According to r2SCAN+rVV10, the (11-23) C₂H₂B₃N₃ surface (R3m, rhombohedral) has a surface energy per unit area of 3.7 J/m². According to r²SCAN, the (001) Nd₇Mn₉O₂₈ surface (Pm, monoclinic) has a surface energy per unit area of 1.2 J/m².